Compound & Symmetry & System & Method & Remark & Result \\
\hline
Ga2Sr & #191 & +4.5% uniaxial strain along [1-100], other dimensions held & r2SCAN meta-GGA & doubtful & strain energy per atom 18.11 meV atom⁻¹ \\
V2MoSn & Ama2 & +1.5% biaxial strain in the (010) plane & r2SCAN meta-GGA & - & strain energy per atom 6.238 meV atom⁻¹; avg. in-plane stress (+ = tension) 4.306 GPa \\